Calculated properties

G0W0 from r2SCAN gives orthorhombic SrGeSe2 (Pmc2_1, #26) (start: r²SCAN) a smallest direct quasiparticle gap from G0W0 on top of r2SCAN of 1.35 eV and a minimum direct gap minus fundamental gap from G0W0 on top of r2SCAN of 0.03 eV.